Compound & Space group & System & Functional & Shortest Cl-Ni distance [Å] & Shortest Cl-Si distance [Å] & Distance of Cl from the nearest ideal Ni site (a vacated one) [Å] & Length of Cl's hop [Å] \\
\hline
Ni$_3$Si & #221 & Cl diffusing interstitially, at the highest saddle for diffusion in three dimensions, Cl next to 4 Ni and 1 Si, host Ni displaced off the lattice sites & DFT-r2SCAN & 1.98 & 2.34 & 1.29 & 0.97 \\